compound	space group	method	result
Pnma GeS(100) on R-3m CdCN2(01-12), fit 2	-	r2SCAN+rVV10	W<sub>sep</sub> 0.412 J m⁻²; smallest cross-interface atomic separation 2.69 Å; interface dipole potential step ΔV 0.0119 eV
tetragonal Pm<sub>2</sub>YSi<sub>2</sub>	P4/mbm, No. 127	r²SCAN	formation energy per atom -0.78 eV/atom